Calculated properties

At the r²SCAN level, CuAl2-type Zr2Ni shows a density of 7.29 g/cm³, an energy relative to competing phases of -1 meV per atom, an E_coh of 5.63 eV atom⁻¹ and a DOS at the Fermi level of 0.95 per eV per atom. When it is measured, the density is 7.234 g/cm³ (single crystal, 293 K). At the r²SCAN level, monoclinic tantalum nickel arsenide (Ta2NiAs) (space group P2_1/m) shows a density of 13.57 g/cm³, an energy relative to competing phases of 29 meV per atom, an E_coh of 6.32 eV atom⁻¹ and a DOS at the Fermi level of 0.47 per eV per atom. According to r²SCAN, ScFeAl (space group Amm2) (no spin) has a density of 4.60 g/cm³, an E_coh of 4.25 eV atom⁻¹ and a DOS at the Fermi level of 1.487 per eV per atom. According to r²SCAN+rVV10, AgAlTe2 (space group I-42d) has a density of 5.36 g/cm³, an energy relative to competing phases of -32 meV per atom and an E_coh of 3.38 eV atom⁻¹. At the r²SCAN+U level, orthorhombic magnesium iron vanadium oxide (Mg14FeVO16) (space group Pmmm) shows a density of 3.87 g/cm³ and an energy relative to competing phases of 31 meV per atom. According to r²SCAN+rVV10, hexagonal Rb2GeF6 (space group P6_3mc) has a density of 4.21 g/cm³, an energy relative to competing phases of -64 meV per atom and an E_coh of 4.28 eV atom⁻¹. At the r²SCAN level, LaNiTeO6 (space group C2) shows a density of 5.92 g/cm³, an energy relative to competing phases of -38 meV per atom and an E_coh of 5.03 eV atom⁻¹. At the r²SCAN+rVV10 level, KYTe2 (space group R-3m) shows a density of 4.55 g/cm³, an energy relative to competing phases of -161 meV per atom and an E_coh of 4.23 eV atom⁻¹. According to r²SCAN, tetragonal Ba2La2Cu2Ti2O11 (space group P4/mmm) has a density of 6.44 g/cm³, an energy relative to competing phases of -18 meV per atom and an E_coh of 6.13 eV atom⁻¹. At the r²SCAN level, rhombohedral intermetallic La6Rh3Pd (space group R3) shows a density of 7.70 g/cm³, an energy relative to competing phases of 21 meV per atom, an E_coh of 5.09 eV atom⁻¹ and a DOS at the Fermi level of 0.81 per eV per atom. At the r²SCAN level, BaHg2Sn2 (space group C2/m) shows a density of 8.59 g/cm³, an energy relative to competing phases of -27 meV per atom, an E_coh of 2.35 eV atom⁻¹ and a DOS at the Fermi level of 0.20 per eV per atom. According to r²SCAN+rVV10, cubic Al8SbAs7 (space group F-43m) has a density of 3.81 g/cm³, an energy relative to competing phases of 20 meV per atom and an E_coh of 3.93 eV atom⁻¹. At the r²SCAN level, tetragonal intermetallic Zr4CoAl (space group P4/mcc) (without spin polarization) shows a density of 6.31 g/cm³, an E_coh of 5.41 eV atom⁻¹ and a DOS at the Fermi level of 1.386 per eV per atom. According to r²SCAN, tetragonal yttrium silver chromium oxide (YAgCr2O8) (space group I-4m2) has a density of 4.44 g/cm³, an energy relative to competing phases of 1 meV per atom and an E_coh of 5.16 eV atom⁻¹. At the r²SCAN+rVV10 level, Hf2(PO4)2(SeO4) (space group Pc) shows a density of 4.70 g/cm³, an energy relative to competing phases of -1 meV per atom and an E_coh of 5.93 eV atom⁻¹. According to r²SCAN+rVV10, monoclinic Zn2Sn2Sb3P (space group C2) has a density of 5.53 g/cm³, an energy relative to competing phases of 21 meV per atom and an E_coh of 2.86 eV atom⁻¹. At the r²SCAN+rVV10 level, rhombohedral cesium magnesium fluoride (Cs4MgF6) (space group R-3c) shows a density of 4.71 g/cm³, an energy relative to competing phases of 19 meV per atom and an E_coh of 4.14 eV atom⁻¹. According to r²SCAN, Hf2ZrC2 (space group C2/m) has a density of 10.32 g/cm³, an energy relative to competing phases of -2 meV per atom, an E_coh of 7.64 eV atom⁻¹ and a DOS at the Fermi level of 0.35 per eV per atom. At the r²SCAN level, V2MoRu (space group F-43m) shows a density of 8.89 g/cm³, an energy relative to competing phases of 142 meV per atom, an E_coh of 5.48 eV atom⁻¹ and a DOS at the Fermi level of 0.67 per eV per atom. According to r²SCAN, monoclinic zinc hafnium oxide (Zn2HfO4) (space group C2/m) has a density of 6.96 g/cm³, an energy relative to competing phases of 68 meV per atom and an E_coh of 5.45 eV atom⁻¹. According to r²SCAN+rVV10, Zn5Se4S (space group I-4) has a density of 5.15 g/cm³, an energy relative to competing phases of 3 meV per atom and an E_coh of 3.08 eV atom⁻¹. At the r²SCAN level, cubic lithium palladium germanide (Li2PdGe) (space group F-43m) shows a density of 5.86 g/cm³, an energy relative to competing phases of -13 meV per atom, an E_coh of 3.33 eV atom⁻¹ and a DOS at the Fermi level of 0.33 per eV per atom. At the r²SCAN level, tetragonal intermetallic YHfPt6 (space group P4/mmm) shows a density of 17.97 g/cm³, an energy relative to competing phases of -4 meV per atom, an E_coh of 6.69 eV atom⁻¹ and a DOS at the Fermi level of 0.40 per eV per atom. According to r²SCAN, tetragonal intermetallic SrAg8Al4 (space group I4/mmm) has a density of 7.44 g/cm³, an energy relative to competing phases of -8 meV per atom, an E_coh of 3.19 eV atom⁻¹ and a DOS at the Fermi level of 0.28 per eV per atom. According to r²SCAN, rhombohedral zinc aluminum sulfide (Zn3Al2S6) (space group R3) has a density of 3.22 g/cm³, an energy relative to competing phases of 25 meV per atom and an E_coh of 3.76 eV atom⁻¹. At the r²SCAN level, tetragonal RuAs2O6 (space group P4_2/mnm) shows a density of 6.21 g/cm³, an energy relative to competing phases of 156 meV per atom, an E_coh of 4.30 eV atom⁻¹ and a DOS at the Fermi level of 0.25 per eV per atom. According to r²SCAN+rVV10, rhombohedral intermetallic Na8Ag3 (space group R-3m) has a density of 3.02 g/cm³, an energy relative to competing phases of 94 meV per atom, an E_coh of 1.61 eV atom⁻¹ and a DOS at the Fermi level of 0.34 per eV per atom. According to r²SCAN, rhombohedral barium tin niobium oxide (Ba6SnNb4O18) (space group R-3m) has a density of 6.39 g/cm³, an energy relative to competing phases of -5 meV per atom and an E_coh of 6.27 eV atom⁻¹. According to r²SCAN, CaCu2O2 (space group P41212) has a density of 4.73 g/cm³, an energy relative to competing phases of 64 meV per atom and an E_coh of 4.66 eV atom⁻¹. At the r²SCAN level, monoclinic intermetallic Co5Ni (space group C2/m) shows a density of 9.13 g/cm³, an energy relative to competing phases of 26 meV per atom, an E_coh of 4.70 eV atom⁻¹ and a DOS at the Fermi level of 0.90 per eV per atom. According to r²SCAN, K3HgO (space group P21/m) has a density of 3.81 g/cm³, an energy relative to competing phases of 37 meV per atom, an E_coh of 1.94 eV atom⁻¹ and a DOS at the Fermi level of 0.16 per eV per atom. According to r²SCAN, BaAu4Ga4 (space group I4/m) has a density of 10.35 g/cm³, an energy relative to competing phases of -1 meV per atom, an E_coh of 3.48 eV atom⁻¹ and a DOS at the Fermi level of 0.18 per eV per atom.